First-principles data

With LAK, we obtain for Al at Zr's lattice site in an m-ZrO2(010) stack between TiN(001) electrodes, excess O 5.5 nm⁻² (N = 9.2×10¹³ cm⁻², m-ZrO2 site coordinated to 7 O, 3.4 Å from the electrode's outermost plane at interface 1) (remark: one site in one model; the defect moves or rebonds away from this site) a change in the electrode's Bader electron count caused by the defect of -0.38 and a Bader charge on Al of 2.59 e.

Calculations on interstitial F in a stack of amorphous HfO2 between Ru(0001) electrodes (2.1 Å from the electrode's outer plane at interface 1, 10.5×10¹³ per cm²) with hybrid DFT (HSE06) (remark: one site in one model; run without spin) yield a change in the electrode's Bader electron count caused by the defect of -0.58 and a Bader charge on F of -0.79 e.

Calculations on H interstitial in a TiN(001)/monoclinic HfO2(010)/TiN(001) stack containing 3.7 additional O per nm² (2.2 Å from the terminating plane of the electrode at interface 1, density per area 9.4×10¹³ cm⁻²) with hybrid DFT (HSE06) (remark: one site in one model) yield a change in the electrode's Bader electron count caused by the defect of 0.50 and a Bader charge on H of 0.61 e.

Calculations on an O vacancy in a stack of amorphous Al2O3 between TaN(001) electrodes (2.1 Å from the electrode's outer plane at interface 2, at a site bonded to 3 Al + 1 Ta, 8.0×10¹³ per cm²) with hybrid DFT (HSE06) (remark: one site in one model; the defect moves or rebonds away from this site) yield a change in the electrode's Bader electron count caused by the defect of 1.28.

With LAK, we obtain for Cl on O's site in a stack of amorphous Al2O3 between Mo(110) electrodes with 6.2 more O per nm² (1.5 Å from the electrode's outer plane at interface 1, at a site bonded to 1 Al + 3 Mo, 8.9×10¹³ per cm²) (remark: one site in one model) a change in the electrode's Bader electron count caused by the defect of 0.46 and a Bader charge on Cl of -0.75 e.

Calculations on an O vacancy in a stack of amorphous SiO2 between Pt(111) electrodes (1.5 Å from the electrode's outer plane at interface 1, at a site bonded to 2 Pt + 1 Si, 9.9×10¹³ per cm²) with hybrid DFT (HSE06) (remark: one site in one model; run without spin) yield a change in the electrode's Bader electron count caused by the defect of 1.06.

With DFT (r2SCAN), we obtain for interstitial oxygen in an amorphous HfO2 stack between TaN(001) electrodes (1.9 Å from the terminating plane of the electrode at interface 2, density per area 8.0×10¹³ cm⁻²) (remark: one site in one model) a change in the electrode's Bader electron count caused by the defect of -1.11, an O–Hf bond length, the shortest bond of the O atom of 2.03 Å and a Bader charge on O of -1.32 e.

With LAK, we obtain for the Si site occupied by Al in a stack of amorphous SiO2 between two W(110) contacts with an extra 1.8 O per nm² (interface #1, 9.5 Å from the electrode's outermost atomic layer, in amorphous SiO2, CN = 4 (O), 8.8×10¹³/cm²) (remark: one site in one model; unstable Bader basins) a change in the electrode's Bader electron count caused by the defect of -0.40 and a Bader charge on Al of 2.60 e.

With hybrid DFT (HSE06), we obtain for interstitial N in a stack of monoclinic HfO2(010) between Mo(110) electrodes with 5.6 more O per nm² (1.2 Å from the terminating plane of the electrode at interface 1, density per area 9.4×10¹³ cm⁻²) (remark: one site in one model; includes another atom's leaving its site) a change in the electrode's Bader electron count caused by the defect of -1.33 and a Bader charge on N of -1.50 e.

Calculations on substitutional H at the O site in orthorhombic Hf0.5Zr0.5O2 between TiN(111) electrodes with an excess of 5.6 O per nm² (d = 1.2 Å from the electrode's outermost plane, interface 2, 3 Ti + 1 Zr coordination, 6.3×10¹³ cm^-2) with DFT-PBEsol (remark: one site in one model) yield a change in the electrode's Bader electron count caused by the defect of 0.36 and a Bader charge on H of -0.71 e.

With LAK, we obtain for oxygen vacancy defect in an amorphous HfO2 capacitor with top and bottom Pt(111) electrodes (interface #1, 3.5 Å from the electrode's outermost atomic layer, in amorphous HfO2, CN = 3 (Hf), 9.9×10¹³/cm²) (remark: one site in one model; includes another atom's leaving its site; run without spin) a change in the electrode's Bader electron count caused by the defect of 0.85.

Calculations on an O vacancy in a stack of amorphous Ta2O5 between TiN(001) electrodes with 5.2 more O per nm² (4.2 Å from the electrode's outer plane at interface 2, in the amorphous Ta2O5, at a site bonded to 2 Ta, 8.6×10¹³ per cm²) with DFT (r2SCAN) (remark: one site in one model; only metastable here) yield a change in the electrode's Bader electron count caused by the defect of 0.01 and a minimum Ta-Ta distance across the vacant site of 3.03 Å.

Calculations on N on O's site in a stack of monoclinic HfO2(010) between W(110) electrodes (1.5 Å from the electrode's outer plane at interface 1, at a site bonded to 1 Hf + 2 W, 9.4×10¹³ per cm²) with LAK (remark: one site in one model; the defect moves or rebonds away from this site) yield a change in the electrode's Bader electron count caused by the defect of -0.41 and a Bader charge on N of -1.76 e.

Calculations on Al on Si's site in a stack of amorphous SiO2 between Ru(0001) electrodes with 1.1 more O per nm² (5.0 Å from the electrode's outer plane at interface 1, in the amorphous SiO2, at a site bonded to 4 O, 10.5×10¹³ per cm²) with LAK (remark: one site in one model; includes another atom's leaving its site) yield a change in the electrode's Bader electron count caused by the defect of -0.67 and a Bader charge on Al of 2.58 e.

Calculations on N in place of O in a stack of (001) monoclinic HfO2 between (001) Ti3AlC electrodes (d = 1.7 Å from the electrode's outermost plane, interface 1, 2 Hf + 1 Ti coordination, 7.5×10¹³ cm^-2) with hybrid DFT (HSE06) (remark: one site in one model; the defect moves or rebonds away from this site; run without spin) yield a change in the electrode's Bader electron count caused by the defect of -0.82 and a Bader charge on N of -2.04 e.

With DFT (r2SCAN), we obtain for H interstitial in a stack of amorphous SiO2 between two TaN(001) electrodes with 4.0 more O per nm² (1.6 Å from the terminating plane of the electrode at interface 1, density per area 8.0×10¹³ cm⁻²) (remark: one site in one model) a change in the electrode's Bader electron count caused by the defect of -0.33, a H–Ta bond length, the shortest bond of the H atom of 1.76 Å and a Bader charge on H of -0.46 e.

Calculations on substitutional C_O in the a-SiO2-based stack between Mo(110) electrodes, O excess 1.8 nm⁻² (d = 1.4 Å from the electrode's outermost plane, interface 1, 2 Mo + 1 Si coordination, 8.9×10¹³ cm^-2) with hybrid DFT (HSE06) (remark: one site in one model) yield a change in the electrode's Bader electron count caused by the defect of -0.38 and a Bader charge on C of -1.83 e.

With DFT (r2SCAN), we obtain for N on O's site in a stack of amorphous Al2O3 between Pt(111) electrodes (1.1 Å from the electrode's outer plane at interface 1, at a site bonded to 2 Al + 1 Pt, 9.9×10¹³ per cm²) (remark: one site in one model; the defect moves or rebonds away from this site) a change in the electrode's Bader electron count caused by the defect of -0.02, a N–Al bond length, the shortest bond of the N atom of 1.92 Å and a Bader charge on N of -1.07 e.

With LAK, we obtain for an O vacancy in a stack of orthorhombic Hf0.5Zr0.5O2 between W(001) electrodes (d = 1.9 Å from the electrode's outermost plane, interface 2, 1 W + 2 Zr coordination, 7.5×10¹³ cm^-2) (remark: one site in one model) a change in the electrode's Bader electron count caused by the defect of 0.59.

Calculations on interstitial F in a stack of monoclinic HfO2(001) between TaC(001) electrodes (2.3 Å from the electrode's outer plane at interface 1, 7.5×10¹³ per cm²) with LAK (remark: one site in one model) yield a change in the electrode's Bader electron count caused by the defect of -0.48 and a Bader charge on F of -0.83 e.

Calculations on oxygen vacancy defect in an amorphous Al2O3 capacitor with top and bottom W(110) electrodes (d = 1.4 Å from the electrode's outermost plane, interface 1, 1 Al + 3 W coordination, 8.8×10¹³ cm^-2) with DFT-PBEsol (remark: one site in one model) yield a change in the electrode's Bader electron count caused by the defect of 0.90.

Calculations on N on O's site in a stack of amorphous Al2O3 between Ru(0001) electrodes (d = 1.4 Å from the electrode's outermost plane, interface 1, 2 Al + 1 Ru coordination, 10.5×10¹³ cm^-2) with DFT (r2SCAN) (remark: one site in one model; the defect moves or rebonds away from this site) yield a change in the electrode's Bader electron count caused by the defect of 0.25, a N–Ru bond length, the shortest bond of the N atom of 1.99 Å and a Bader charge on N of -1.27 e.

With hybrid DFT (HSE06), we obtain for interstitial N in a stack of amorphous HfO2 and amorphous SiO2 between TiN(001) electrodes with 1.7 more O per nm² (2.1 Å from the electrode's outer plane at interface 1 (with the amorphous HfO2), 8.6×10¹³ per cm²) (remark: one site in one model; the defect moves or rebonds away from this site) a change in the electrode's Bader electron count caused by the defect of -1.35 and a Bader charge on N of -1.66 e.